Computed values

Q: What does r2SCAN give for Ba₂O₄SrY [P2/m]?
A: The R(450 nm) is 4 %, the R(550 nm) is 7 %, the R(633 nm) is 30 % and the R(650 nm) is 33 %.

Q: What does r2SCAN give for CuIrSc₃ [Cmcm]?
A: The C11 is 168 GPa, the C12 is 72.1 GPa, the C13 is 61.8 GPa, the C22 is 123 GPa, the C23 is 73.0 GPa and the C33 is 167 GPa.

Q: What does r2SCAN give for AgHf₂Rh₂ [P4/mbm]?
A: The maximum ρλ over the transport axes is 20.2 ×10⁻¹⁶ Ω m².

Q: What does r2SCAN shifted to the HSE06 gap give for BCuGdO₅Ra [P4bm]?
A: The ordinary-ray index of refraction at a wavelength of 589 nm is 2.27 and the refractive index n in the crystallographic c direction at λ = 589 nm is 1.89.

Q: What does r2SCAN+rVV10 give for Cs4EuBr6 [R-3c]?
A: The me* (DOS) is 0.26 m0, the 300 K effective density of conduction-band states NC is 3.2e+18 cm^-3, the ΔE to next CB (same spin) is 0.62 eV, the energy offset to the CBM of the other spin channel is 0.06 eV, the hole DOS mass mdh is 41 m0 and the effective DOS Nv (T = 300 K) is 6.6e+21 cm^-3.

Task: estimate the r2SCAN result for NiGaAl4 [I41/amd].
Answer: bare Drude plasma energy 5.71 eV, energy of the lowest-lying plasmon 15.78 eV, total solar absorptance of an opaque surface 42 %, luminous transmittance T_lum for a 10 nm thin film 17 %, width of the hyperbolic frequency range 0.00 eV and average interband ε₂ between 800 and 2500 nm 16

Q: What does r2SCAN+rVV10 give for C10H10BrO5P [P-1]?
A: The 2p orbital population per C atom (occupied states) is 2.8, the mean energy of the filled carbon 2p states measured from the valence band edge is -4.95 eV, the 1s orbital population per H atom (occupied states) is 0.6, the mean energy of the filled hydrogen 1s states measured from the valence band edge is -6.28 eV, the 3p orbital population per P atom (occupied states) is 1.3 and the mean energy of the filled phosphorus 3p states measured from the valence band edge is -6.55 eV.

Task: estimate the r2SCAN result for Ni₈RuSe₈ [Fm3̄m].
Answer: bulk modulus (K) 115 GPa

Q: What does r2SCAN+rVV10 shifted to the HSE06 gap give for triclinic boron trihydroxide?
A: The photon energy hν at the 1 per micron onset of direct absorption is 9.16 eV, the calculated onset energy in excess of the band gap Eg is 0.98 eV, the photon energy hν at the 10 per micron onset of direct absorption is 9.74 eV, the α at 589 nm (direct transitions only) is 0.00 per μm and the ideal solar conversion efficiency of a 0.5 micron thick PV cell without phonon-assisted absorption is 0.0 %.

Task: estimate the r2SCAN+rVV10 result for C₈H₁₃NO₇ [P1̄].
Answer: shortest H–O bond length 0.98 Å, shortest H–N bond length 1.03 Å, shortest C–H bond length 1.08 Å and shortest C–O bond length 1.21 Å

Q: What does r2SCAN give for La3MgPt [C2/m]?
A: The imaginary part of the interband dielectric function at 3 eV is 6.8 and the imaginary part of the interband dielectric function at 5 eV is 6.2.

Q: What does r2SCAN give for AgBa₂Zn₃ [Fmmm]?
A: The cell volume per atom is 28.6 Å3/atom.